{"compound": "cassiterite (tin dioxide)", "system": "Os_Sn center, charge +3, spin 1/2, about D2h symmetry, nucleus: O with 1 Os at 1.89 Å and 2 Sn at 2.18 to 2.23 Å, 1.89 Å from the atom with the most spin, mean of 4 alike", "method": "DD-PBE0 on HSE06 geometries", "a_iso(¹⁷O) [MHz]": -4.03, "uniaxial hyperfine constant b of the oxygen-17 nucleus (A∥ = a + 2b) [MHz]": -9.70, "e²qQ/h for ¹⁷O [MHz]": -2.95, "site spin magnetisation (Voronoi-cell integration) [electrons]": 0.055}
{"compound": "HCOO adsorbed on Rh(111) precovered with 9.9 F per nm²", "system": "1.01 nm² cell", "method": "RPBE//rev-vdW-DF2", "remark": "the same calculation in rev-vdW-DF2 missed its lab check on clean surfaces", "formation energy relative to H2O(g), CH4(g) and H2(g) [eV]": 2.55, "ΔE_ads relative to the clean surface (positive = weaker adsorption) [eV]": 0.55}